Interstitial Au in cubic Y2O3 (Ia-3) was studied in r²SCAN (remark: the guest may have taken a host atom's site; this charge state isn't settled), where its d_min(Au–O), q = -2 equals 2.41 Å.
An Au substitutional on Hf (AuHf) in monoclinic hafnium dioxide (P2₁/c, monoclinic) was studied in HSE, where its d_min(Au–O), q = +1 equals 1.94 Å, its off-center distance of the Au dopant, charge state +1 equals 0.28 Å, its d_min(Au–O), q = -1 equals 1.93 Å, its off-center distance of the Au dopant, charge state -1 equals 0.77 Å, its d_min(Au–O), q = -2 equals 2.04 Å and its off-center distance of the Au dopant, charge state -2 equals 0.70 Å.